According to PBEsol (partly with r2SCAN force constants) + T-matrix and Boltzmann transport, Mg on the C site in 4H-SiC (4H polytype, quasi-cubic (k) C site, charge +4, Mg relaxed off the site, like an interstitial beside a vacancy, no free-carrier scattering, 1e20 defects/cm³) (remark: the same calculation in r2SCAN missed its lab check on dopants that give free carriers; the defect's scattering is probably a little low; from a small supercell, whose images affect the defect strongly; rough, as an atom is too loosely held to be harmonic) has a 300 K lattice thermal conductivity k⊥c of 131 W/mK and a lattice contribution to the thermal conductivity in the c direction at 300 K of 139 W/mK.